First-principles data

## LaCoNb2O7Br (space group P4/mmm), +1.5% biaxial strain in the (001) plane, other dimensions held
PBEsol results
calculated band gap: 0.0 eV

## C2F4 (space group P21/c)
HSE06+D3 results
calculated band gap: 6.5 eV

## Al3BaCu6Eu2 (space group C2/m), +1.2% (010) biaxial strain
PBEsol results
calculated band gap: 0.0 eV

## CoCrO6Tl (space group P312), fixed TlIrCrO6 cell
SOGGA results
calculated band gap: 0.0 eV

## SSnZn (space group P3m1)
HSEsol results
calculated band gap: 0.0 eV

## Ge5Se3Sn2Te4 (space group Cm), +3% biaxial strain in (100), no Poisson relaxation
HSE06 results
calculated band gap: 0.4 eV

## defect chalcopyrite Al2CdS4
HSE06@PBE results
calculated band gap: 3.9 eV
lab value: band gap 4.2 eV (tetragonal, approximate)

## Sn4SiCGe4 (space group P1), at 2 GPa
PBEsol results
calculated band gap: 0.0 eV